Task: estimate the r²SCAN result for spinel ZnAl2S4.
Answer: average Bader charge of Zn 0.99 e, average Bader charge of Al 2.38 e and average Bader charge of S -1.44 e

Task: estimate the r2SCAN+rVV10 result for C9H20LiN3O2S (P-1).
Answer: band-gap shift per unit pressure -63.5 meV/GPa, calculated change in band gap per unit volumetric strain 0.62 eV, calculated hydrostatic deformation potential of the lowest direct gap (dE/d ln V) 0.59 eV and K 9.7 GPa

Task: estimate the r²SCAN result for Ca2LaAl (P4mm).
Answer: unscreened Drude ħω_p 1.64 eV, lowest bare plasma energy over all polarisations 1.58 eV, lowest volume plasmon energy E_p 10.49 eV, quasi-static Q_LSPR (−ε_1/ε_2) at 633 nm 0.83, solar absorptivity of the opaque material 37 % and light transmittance τ_v of a 10 nm layer 38 %

Task: estimate the r²SCAN result for Pt8ZnB2 (C2/m).
Answer: EFG tensor eigenvalue V_zz for Zn 1.95 ×10²¹ V/m², zinc electric field gradient (EFG) asymmetry parameter 0.05, Zn quadrupolar coupling constant C_Q (absolute value) 5.74 MHz, highest ν_NQR(Zn) 1.72 MHz, EFG tensor eigenvalue V_zz for B 0.59 ×10²¹ V/m² and boron electric field gradient (EFG) asymmetry parameter 0.71